r²SCAN+SOC run on GeSi4 (C2/m) finished: shear modulus (VRH average) = 66.53 GPa, VRH Young's modulus = 160.8 GPa, Hill-averaged Poisson ratio = 0.209, estimated Vickers hardness (empirical correlation) = 10.05 GPa, polycrystalline longitudinal sound velocity = 7.789 km/s [experiment: Si0.8Ge0.2 (alloy, Fd-3m): Young's modulus 141 GPa (polycrystal, n-type, ball milled, spark plasma sintered, nanoindentation), Poisson's ratio 0.235 (polycrystal, n-type, ball milled and hot pressed), nanoindentation hardness 13.7 GPa (polycrystal, n-type, ball milled, spark plasma sintered)]
DFT-LDA run on Ga3As2Sb (P3m1) finished: shear modulus (VRH average) = 38.59 GPa, VRH Young's modulus = 96.82 GPa, elastic stiffness constant C11 = 121.1 GPa, elastic stiffness constant C12 = 41.88 GPa, elastic stiffness constant C13 = 32.46 GPa, elastic stiffness constant C33 = 135.2 GPa
SevenNet-0 (machine-learned potential) run on TiGa3N4 (Pm-3m) finished: shear modulus (VRH average) = 110.1 GPa, VRH Young's modulus = 282.4 GPa, elastic stiffness constant C11 = 342.3 GPa, elastic stiffness constant C12 = 154.1 GPa, elastic stiffness constant C44 = 122.2 GPa, Hill-averaged Poisson ratio = 0.283
SevenNet-0 (machine-learned potential) run on RbTa2O5 (Cmmm) finished: shear modulus (VRH average) = 84.97 GPa, VRH Young's modulus = 217.4 GPa, maximum zone-centre phonon frequency ω_max of the modelled cell = 483.0 cm⁻¹, Hill-averaged Poisson ratio = 0.279, polycrystalline longitudinal sound velocity = 5.770 km/s, transverse elastic wave velocity in the polycrystal = 3.194 km/s
PET-OMAD-S+D3(BJ) (machine-learned potential) run on wurtzite indium phosphide finished: shear modulus (VRH average) = 30.22 GPa, VRH Young's modulus = 79.22 GPa, elastic stiffness constant C11 = 111.0 GPa, elastic stiffness constant C12 = 52.69 GPa, elastic stiffness constant C13 = 42.49 GPa, elastic stiffness constant C33 = 130.2 GPa [experiment: InP (F-43m): shear modulus 33 GPa; InP (zincblende, F-43m): Young's modulus 92 GPa (single crystal, 300 K, any direction within (111) plane, derived from measured elastic constants, ultrasound velocity)]
DFT (PBE) run on Cd2SeTe (P-4m2) finished: shear modulus (VRH average) = 13.90 GPa, VRH Young's modulus = 37.32 GPa, elastic stiffness constant C11 = 62.60 GPa, elastic stiffness constant C12 = 22.53 GPa, elastic stiffness constant C13 = 33.85 GPa
SevenNet-0 (machine-learned potential) run on La2Sc4InGaN8 (Cmmm) finished: shear modulus (VRH average) = 70.89 GPa, VRH Young's modulus = 188.4 GPa
DFT (PBE) run on rock-salt InN (Fm-3m), on the lattice of ScN finished: shear modulus (VRH average) = 138.7 GPa, VRH Young's modulus = 357.5 GPa, elastic stiffness constant C11 = 473.3 GPa, elastic stiffness constant C12 = 186.7 GPa, elastic stiffness constant C44 = 135.7 GPa
r2SCAN meta-GGA run on Cd3ZnTe4 (P-43m) finished: shear modulus (VRH average) = 16.53 GPa, VRH Young's modulus = 43.92 GPa, elastic stiffness constant C11 = 56.34 GPa, elastic stiffness constant C12 = 35.88 GPa, elastic stiffness constant C44 = 22.80 GPa
MACE-MPA-0 (machine-learned potential) run on TiNiCuCd (P4mm) finished: shear modulus (VRH average) = 40.06 GPa, VRH Young's modulus = 106.4 GPa, elastic stiffness constant C11 = 142.3 GPa, elastic stiffness constant C12 = 103.1 GPa, elastic stiffness constant C13 = 79.58 GPa, elastic stiffness constant C33 = 125.4 GPa
r2SCAN meta-GGA run on ScGaO3 (R32) finished: shear modulus (VRH average) = 90.12 GPa, VRH Young's modulus = 236.4 GPa, elastic stiffness constant C11 = 356.8 GPa, elastic stiffness constant C12 = 166.5 GPa, elastic stiffness constant C13 = 134.4 GPa
MACE-MPA-0 (machine-learned potential) run on Sr2HfPbO6 (P4/m) finished: shear modulus (VRH average) = 75.44 GPa, VRH Young's modulus = 190.4 GPa, elastic stiffness constant C11 = 205.6 GPa, elastic stiffness constant C12 = 84.34 GPa, elastic stiffness constant C13 = 86.00 GPa, elastic stiffness constant C33 = 287.4 GPa
PBE+D3(BJ) run on ZnSnO2 (Pm) finished: shear modulus (VRH average) = 16.90 GPa, VRH Young's modulus = 45.26 GPa, Hill-averaged Poisson ratio = 0.340, polycrystalline longitudinal sound velocity = 3.578 km/s, transverse elastic wave velocity in the polycrystal = 1.764 km/s
DFT (PBEsol) run on macedonite (lead titanate) finished: shear modulus (VRH average) = 46.73 GPa, VRH Young's modulus = 117.6 GPa, elastic stiffness constant C11 = 250.1 GPa, elastic stiffness constant C12 = 104.4 GPa, elastic stiffness constant C13 = 75.17 GPa, elastic stiffness constant C33 = 51.54 GPa [experiment: Young's modulus 81 GPa (298 K), C11 237 GPa (tetragonal), C12 101 GPa (single crystal, Brillouin scattering), C13 99 GPa (single crystal, Brillouin scattering), C33 105 GPa (single crystal, Brillouin scattering)]
PET-OMAD-S (machine-learned potential) run on Zn5Ga3 (R-3m) finished: shear modulus (VRH average) = 18.98 GPa, VRH Young's modulus = 52.30 GPa, Hill-averaged Poisson ratio = 0.378, polycrystalline longitudinal sound velocity = 3.681 km/s, transverse elastic wave velocity in the polycrystal = 1.630 km/s, elastic Debye temperature θD = 219.3 K
PET-OMat-S (machine-learned potential) run on CoPtPdNi (P4mm) finished: shear modulus (VRH average) = 83.54 GPa, VRH Young's modulus = 215.4 GPa, elastic stiffness constant C11 = 316.1 GPa, elastic stiffness constant C12 = 79.16 GPa, elastic stiffness constant C13 = 130.4 GPa, elastic stiffness constant C33 = 226.1 GPa
DFT-LDA run on trigonal tellurium (P3221) finished: shear modulus (VRH average) = 24.59 GPa, VRH Young's modulus = 61.08 GPa, Hill-averaged Poisson ratio = 0.242 [experiment: shear modulus 16.7 GPa (polycrystal, 298 K), Young's modulus 42 GPa (hexagonal), Poisson's ratio 0.33 (hexagonal)]
DFT (PBE) run on MgCdSe2 (R3m), on the lattice of MgCdS2 finished: shear modulus (VRH average) = 9.24 GPa, VRH Young's modulus = 26.70 GPa, elastic stiffness constant C11 = 98.77 GPa, elastic stiffness constant C12 = 75.28 GPa, elastic stiffness constant C13 = 69.07 GPa
PET-MAD-S 1.6 (machine-learned potential) run on InGa2P2As (Imm2) finished: shear modulus (VRH average) = 39.84 GPa, VRH Young's modulus = 100.2 GPa
PET-OMat-S (machine-learned potential) run on CdNiSi2O6 (C2/c) finished: shear modulus (VRH average) = 52.76 GPa, VRH Young's modulus = 133.8 GPa, Hill-averaged Poisson ratio = 0.268, polycrystalline longitudinal sound velocity = 5.982 km/s, transverse elastic wave velocity in the polycrystal = 3.366 km/s, elastic Debye temperature θD = 493.6 K
MACE-MPA-0 (machine-learned potential) run on Co2NiRh2CuAl6 (Pmm2) finished: shear modulus (VRH average) = 79.49 GPa, VRH Young's modulus = 207.9 GPa
MACE-MPA-0 (machine-learned potential) run on Cu5CoSn2 (Pmm2) finished: shear modulus (VRH average) = 39.31 GPa, VRH Young's modulus = 106.0 GPa
DFT (PBEsol) run on In2Al2PBi3 (Pmm2) (remark: doubtful) finished: shear modulus (VRH average) = 20.87 GPa, VRH Young's modulus = 54.22 GPa, Hill-averaged Poisson ratio = 0.299, polycrystalline longitudinal sound velocity = 3.415 km/s, transverse elastic wave velocity in the polycrystal = 1.830 km/s, elastic Debye temperature θD = 192.9 K
DFT (PBEsol) run on W2MoSi6 (C222) (remark: doubtful) finished: shear modulus (VRH average) = 159.3 GPa, VRH Young's modulus = 388.4 GPa, Hill-averaged Poisson ratio = 0.219, polycrystalline longitudinal sound velocity = 7.101 km/s, transverse elastic wave velocity in the polycrystal = 4.259 km/s, elastic Debye temperature θD = 592.4 K